Within DFT (r2SCAN), the W_Al substitution at the CSL Σ9 (221)[1-10] symmetric tilt boundary in RuAl (CsCl structure) (most compressed Al substitutional site, solute coverage 1/0.80 nm⁻²) (remark: not checked against measurements) is found to have an energy of the segregated solute minus that of the solute on a substitutional site in bulk RuAl of 0.58 eV.